Simulation summary

Crystal	Case	Method	Remark	¹¹⁵In isotropic hyperfine coupling constant [MHz]	Weakest principal hyperfine coupling to the indium-115 nucleus [MHz]	Principal hyperfine parameter Aii of ¹¹⁵In (second largest in magnitude) [MHz]	¹¹⁵In hyperfine coupling tensor principal component (largest in magnitude) [MHz]
low-density a-InGaZnO₄ model with ρ = 5.53 g·cm⁻³	In atom (neighbours O at 2.04, 2.06, 2.18, 2.29 and 2.56 Å; nearest metal Zn at 3.03 Å; 2.84 Å from the defect) at an O vacancy holding one H (charge 0; as H on metal; the missing O was bonded to 3 In and 1 Ga; nearest metals Ga at 1.9 Å, In at 2.3 Å, In at 2.5 Å, In at 2.8 Å and In at 2.9 Å)	HSE06 on r2SCAN geometries	not checked against measurements; a learned potential made the glass; this method's Ga and In couplings were 30 to 70% too small in two measured radicals; the isotropic part lacks core polarization; this form is never the stable one in HSE06	76.2	65.0	67.6	95.9